Crystal & Space group & Case & Theory & Remark & E_form [eV] \\
\hline
GaInCu14 & P4/mmm & v_Cu⁰ (site 3 of 5), 32-site supercell, all Δμ = 0 relative to the elemental phases & GGA-PBEsol & - & 0.6 \\
Ru2BiScO6 & R3 & v_Ru⁰ (site 1 of 2), 30-site supercell, all Δμ = 0 relative to the elemental phases & BEEF-vdW & doubtful: it includes the strain energy of another functional's geometry & -1.4 \\
hcp rubidium & P6_3/mmc & Rb_i⁰, 36-site supercell, all Δμ = 0 relative to the elemental phases & LDA & doubtful: it includes the strain energy of another functional's geometry & 0.0 \\
Al2In4N3P3 & Cm & v_N⁰ (2-fold site), 36-site supercell, all Δμ = 0 relative to the elemental phases & SG4 & doubtful: it includes the strain energy of another functional's geometry & 2.1 \\
Zr3HfSb2P2 & P3m1 & v_Zr⁰ (site 1 of 3), 32-site supercell, all Δμ = 0 relative to the elemental phases & GGA-PBEsol & - & 4.0 \\
SnHf2GeO8 & P2/m & Ge_Hf⁰, 24-site supercell, all Δμ = 0 relative to the elemental phases & MACE-MPA-0+D3(BJ) (machine-learned potential) & - & 6.0 \\
Ga2Al2AsSb3 & P1 & neutral Al vacancy (next to 2 As and 2 Sb), 32-atom cell, from the pure elements & r²SCAN & doubtful & 3.1 \\
Mo2Nb5Ti5 & C2/m & v_Ti⁰ (next to 6 Mo, 6 Nb and 2 Ti), 36-site supercell, all Δμ = 0 relative to the elemental phases & GGA-PBEsol & - & 3.0 \\
Ni4Ti3As4 & I-42m & Ni_Ti⁰ (site 2 of 2), 33-site supercell, all Δμ = 0 relative to the elemental phases & MACE-MPA-0 (machine-learned potential) & - & 2.1 \\
Al2Ti3HfC2 & P3m1 & C_i⁰, 32-site supercell, all Δμ = 0 relative to the elemental phases & r²SCAN & - & 1.0 \\
Ba4Ag3Cu & Pmm2 & neutral Ba vacancy (next to 5 Ag and 2 Cu), 32-atom cell, from the pure elements & GGA-PBEsol & - & 1.8 \\
RuV2Ta & F-43m & Va_V⁰ (next to 4 Ta and 4 V), 32-site supercell, all Δμ = 0 relative to the elemental phases & HSE06 & doubtful: it includes the strain energy of another functional's geometry & 1.9 \\
Au2AgCsSe2 & C2/m & Au_Ag⁰, 36-site supercell, all Δμ = 0 relative to the elemental phases & GGA-PBEsol & - & 0.1 \\
InPd2Th2 & P4/mbm & Th_Pd⁰, 30-site supercell, all Δμ = 0 relative to the elemental phases & r²SCAN & - & 4.0 \\
ZnIr2Hf & Fm-3m & v_Zn⁰, 32-site supercell, all Δμ = 0 relative to the elemental phases & HSE06 & doubtful: it includes the strain energy of another functional's geometry & 2.8 \\
Sn2AuPdLa & P-1 & v_La⁰, 30-site supercell, all Δμ = 0 relative to the elemental phases & GGA-PBEsol & - & 4.1 \\